First-principles data

Formula, Case, Functional, Remark, Result
the rock-salt ZrN(001) / fcc Ir(111) junction, "listed from the bottom up, matched at 3:5 surface cells, strained by up to 1.3%, each crystal's close-packed rows turned from the last one's by 14°", PBEsol + SOC + Landauer transport, the same calculation in r2SCAN missed its lab check on sharp joins of pure metals; an idealized interface, specific resistance (resistance × area) 8.24 fΩ m²; average electron backscattering probability at the interface for incidence from the lower ZrN 89.2 %; average reflection probability R for electrons incident from the upper Ir side 94.0 %; G/A (Landauer) 0.1111 ×10¹⁵ S/m²
Σ13 (320)[001] symmetric tilt grain boundary in fluorite NiSi2, -, LAK + Landauer transport, the same calculation in r2SCAN missed its lab check on pure metals' clean boundaries, specific resistance (resistance × area) 3.92 fΩ m²; average electron reflection coefficient 67.1 %; G/A (Landauer) 0.1711 ×10¹⁵ S/m²
all-bcc Mo(110)/W(110)/Mo(110) junction with 7 atomic layers of W, "bottom-up, ≤ 0.4% lattice strain, aligned close-packed directions", r2SCAN + Landauer transport, this method missed its lab check on sharp joins of pure metals; an idealized interface, specific resistance (resistance × area) 0.482 fΩ m²; average electron reflection coefficient 35.7 %; G/A (Landauer) 0.7407 ×10¹⁵ S/m²
Σ13 (31-40) twin boundary in WC-type TaN, -, PBEsol + Landauer transport, "the same calculation in r2SCAN missed its lab check on pure metals' clean boundaries; a lower structure may exist; sensitive to the cell, as the crystal has few channels", specific resistance (resistance × area) 549 fΩ m²; average electron reflection coefficient 96.1 %; G/A (Landauer) 0.001751 ×10¹⁵ S/m²
Σ61 (11 1 0)[001] symmetric tilt grain boundary in bcc Ta, -, PBEsol + Landauer transport, the same calculation in r2SCAN missed its lab check, specific resistance (resistance × area) 0.303 fΩ m²; average electron reflection coefficient 35.5 %; G/A (Landauer) 1.171 ×10¹⁵ S/m²
Σ57 (445)[1-10] symmetric tilt grain boundary in CsCl-type IrAl, -, r2SCAN + Landauer transport, this method missed its lab check on pure metals' clean boundaries; may not be converged, specific resistance (resistance × area) 8.09 fΩ m²; average electron reflection coefficient 71.5 %; G/A (Landauer) 0.08835 ×10¹⁵ S/m²
the fcc Cu(111) / 12 C atoms per nm² / fcc Cu(111) junction, "listed from the bottom up, close-packed rows parallel, the two leads twinned", LAK + Landauer transport, the same calculation in r2SCAN missed its lab check on sharp joins of pure metals; an idealized interface; a lower structure may exist, specific resistance (resistance × area) 0.855 fΩ m²; average electron reflection coefficient 48.9 %; G/A (Landauer) 0.5715 ×10¹⁵ S/m²
Mo(110)/Ir(111) bcc/fcc interface, "bottom layer named first, 14:15 surface-cell coincidence, residual strain ≤ 1.1%, close-packed rows at 11° to those of the preceding crystal", PBEsol + SOC + Landauer transport, the same calculation in r2SCAN missed its lab check; an idealized interface, "specific resistance (resistance × area) 0.955 fΩ m²; electron reflection coefficient R (mean), bottom Mo side incidence 49.0 %; average reflection probability R for electrons incident from the upper Ir side 66.4 %; G/A (Landauer) 0.6045 ×10¹⁵ S/m²"